* Zr diffusion along the coincidence interface of Mo(001) with TiN(001), 8:9 supercell match, relative rotation 45°, with the strain (-0.7% and -0.7%) applied to TiN: RPBE (remark: the same calculation in r2SCAN missed its lab check; an idealized interface) migration energy of the substitutional zirconium–molybdenum vacancy complex along [010] 2.26 eV, migration energy of the substitutional zirconium–molybdenum vacancy complex along [-100] 2.26 eV